## BaSrHfZrO6 (P4/nmm)
DFT (PBEsol) results
remark: doubtful: the cell and its end members may not have kept one structure
mixing enthalpy with respect to P4/mmm BaSrHf2O6 and P4/mmm BaSrZr2O6: -0.048 meV/atom